Simulation summary

MACE-MPA-0 (machine-learned potential) run on RuTa₂ZrBa₄O₁₂ [R3̄m] (remark: doubtful: the cell and its end members may not have kept one structure) finished: enthalpy of mixing ΔH_mix from the R3̄m end members Ba₄ZrRu₃O₁₂ and Ba₄ZrTa₃O₁₂ = -128.5 meV/atom